First-principles data

The reaction O-Ni(C5H5)* + H2O + H2O → O-Ni(OH)* + CpH + H2O (co-reactant's ligand exchange; following O-H* + NiCp2 → O-Ni(C5H5)* + CpH; the grafted Ni is bonded to one O of the surface) on α-cristobalite SiO2(101) with 4.9 single Si-OH groups per nm² (1.63 nm² slab cell) was studied in RPBE//r²SCAN+rVV10 (remark: not checked against measurements), where its ΔE_coads, both molecules before reaction, negative means bound equals -0.62 eV, its energy of the separated products relative to the separated reactants equals 0.74 eV, its reaction energy ΔE, separated reactants → separated products, at the most favorable site found equals 0.73 eV, its reaction energy excluding product desorption (separated reactants to adsorbed products) equals -0.07 eV and its overall ΔE for desorbing the two volatile by-products equals 0.82 eV.
The etch step (*N)2(*NH)Si(CH3) + HF(g) + H2O(g) → (*N)2(*NH)SiF + CH4(g) + H2O(g) (HF replacing CH3, with H2O as the proton's relay) on β-Si3N4(0001) slab capped with 6.0 NH2/nm² and 6.0 NH/nm² (periodic slab with a lateral area of 1.50 nm²) was studied in HSE06-D3(BJ)//r²SCAN+rVV10 with a CCSD(T) cluster correction (remark: not checked against measurements; a proton is already shared or passed in the adsorbed state), where its combined adsorption energy E_ads of both molecules in the pre-reaction complex (negative if favourable) equals -1.10 eV.